Computed values

formula  symmetry  system  theory  remark  result  measured
hexagonal Zn3Ru2La  P6/mmm, No. 191  -  GGA-PBEsol  -  formation energy -0.15 eV/atom  -
chalcopyrite LiInS2  I-42d  -  MS2  -  theoretical minimum direct band gap 2.676 eV  LiInS2 (Pna21): band gap 3.56 eV (298 K)
rhombohedral In2AsSb  R-3m, No. 166  -  SOGGA11  -  N(E) within ~0.2 eV of EF 0.498 states/eV per atom; mean carrier speed at the Fermi energy 7.725 10⁵ m/s  -
Pd5AuIn2  I4/mmm  -  GGA-PBEsol  -  lowest ω_opt(Γ) (< 0 if imaginary) 54.59 cm⁻¹; ρab (phonon-limited, 300 K) 11.80 μΩ-cm; phonon resistivity ρph parallel to c at T = 300 K 8.517 μΩ-cm; electron-phonon coupling constant λ 0.155; electronic mean free path at T = 300 K 17.61 nm  -
tetragonal NbTiHfN3  I4mm, No. 107  -  r2SCAN meta-GGA  -  volume 10.7 A^3/atom  -
rhombohedral CdK4N2  R-3m, No. 166  -  GGA-PBEsol  -  theoretical minimum direct band gap 0.505 eV  -
rhombohedral Pb5Se4Te  R-3m, No. 166  +2% isotropic strain within the (0001) plane  r2SCAN meta-GGA  without LO-TO splitting  ω_max(Γ) 141 cm⁻¹  -
trigonal Mg6CaSr2Sb6  P-31m, No. 162  -  vdW-DF2  -  theoretical electronic band gap 1.12 eV  -
monoclinic ZnHgCd2Se4  Cm, No. 8  -1.6% isotropic strain within the (001) plane  GGA-PBEsol  -  lowest ω_opt(Γ) (< 0 if imaginary) 20.91 cm⁻¹  -
BaP2  I41/amd  -  PET-OMat-S (machine-learned potential)  doubtful: it relaxed to a cell whose proportions differ from the given one's by over 8%  formation energy -0.73 eV/atom  -
trigonal Be2LiKSb2  P-3m1, No. 164  -  GGA-PBEsol  -  B0 39 GPa  -
rhombohedral ZrCu2Cl6  R-3, No. 148  -  HSE06+D3  -  mass per unit volume 3.257 g/cm³; mean nearest-neighbour (NN) spacing 2.280 Å; unit-cell parameter a 6.424 Å; c-axis lattice parameter 18.44 Å; average distance from the Zr site to its 6 nearest neighbors 2.476 Å  -
SrGa2O4  P21/m  -  r2SCAN0  -  theoretical electronic band gap 6.17 eV  SrGa2O4 (phase not stated): optical gap 4.7 eV (optical absorption)
rhombohedral CuSr  R-3m, No. 166  -  r2SCAN meta-GGA  -  N(E) within ~0.2 eV of EF 0.538 states/eV per atom; mean carrier speed at the Fermi energy 5.219 10⁵ m/s  -
tetragonal ScY2AgC  P4/mmm, No. 123  at the lattice parameters of MgY2ScC  GGA-PBEsol  -  N(E) within ~0.2 eV of EF 1.135 states/eV per atom  -
tetragonal Co2Sc3Mg  P4/mmm, No. 123  -  HSE06 hybrid DFT  without LO-TO splitting  ω_max(Γ) 267 cm⁻¹  -